{"formula": "Pt2ZnSi2", "sg": "P-3m1", "case": "at 8 GPa", "xc": "r²SCAN+SOC", "density of states within about 0.2 eV of the Fermi level [states/eV per atom]": 0.269}
{"formula": "TaSiP", "sg": "P4/nmm", "xc": "HSE06", "energy of formation [eV per atom]": -0.71}
{"formula": "PbAg2GeS3Se", "sg": "P21", "xc": "HSE06", "mean distance from the Pb site to its 8 nearest neighbours [Å]": 3.297}
{"formula": "theta-TaN", "case": "(10-10)-plane biaxial strain: -3.6%, cell clamped out of plane", "xc": "vdW-DF3-opt2", "density of states within about 0.2 eV of the Fermi level [states/eV per atom]": 0.041, "energy relative to the unstrained cell [meV/atom]": 85.65, "mean in-plane stress, positive in tension [GPa]": -38.35}